Q: What does SOGGA give for hcp cadmium metal (pressure: 1.5 GPa) (remark: without LO-TO splitting)?
A: The highest zone-center phonon is 113 cm⁻¹.

Task: estimate the HSE06 result for Eu3InO (space group Pm-3m).
Answer: lowest optical phonon at the zone centre (negative if imaginary) 62.94 cm⁻¹

Q: What does r2SCAN give for trigonal Na2ThP2 (space group P-3m1, no. 164) (uniaxial strain ∥ [0001]: +4.5%, transverse dimensions constant) (remark: without LO-TO splitting)?
A: The highest zone-center phonon is 263 cm⁻¹.

Q: What does WC give for PbGeSn2S3Se (space group Pm) (remark: doubtful: it includes the strain energy of another functional's geometry)?
A: The formation energy is -0.4 eV per atom.